First-principles data

r²SCAN predicts that U2CuNiP4 [P-4m2] (1 + 1 superlattice) has a calculated band gap of 0.00 eV.

optB88-vdW gives Yb2PdPtSb2 [Pmn21] (2 + 2 superlattice) (remark: 4f levels left out) a calculated band gap of 0.00 eV.

r²SCAN gives B2 Mo0.5W0.5 [Pm-3m] (1 + 1 superlattice) a calculated band gap of 0.00 eV.

HSE predicts that Al2PBi [R-3m] has a calculated band gap of 0.00 eV.

r²SCAN gives TaCu2Pd [Pmmn] a calculated band gap of 0.00 eV.

DFT-LDA predicts that Cd2TeSSe4 [C2/m] (2 + 2 superlattice) has a calculated band gap of 0.00 eV.

HSE predicts that TaSbRh6 [P4/mmm] (1 + 1 superlattice) has a calculated band gap of 0.00 eV.

GGA-PBEsol gives B2AsP [P-4m2] (3 + 3 superlattice) a calculated band gap of 0.71 eV.

In the lab, Ta2Si (I4/mcm) shows a band gap of 0 eV (metallic, no gap). HSE predicts that Ta2Si [I4/mcm] has a calculated band gap of 0.00 eV.

When Cu3Sn (phase not stated) is measured, the band gap is 0 eV (a metal, no gap). HSE gives epsilon-Cu3Sn [Pmmn] a calculated band gap of 0.00 eV.

MS1 gives Fe2Pt2NiAuCu2 [P-4m2] (2 + 2 superlattice) a calculated band gap of 0.00 eV.

PBEsol+DMFT predicts that LaZrMn4 [F-43m] (1 + 1 superlattice) has a calculated band gap of 0.00 eV.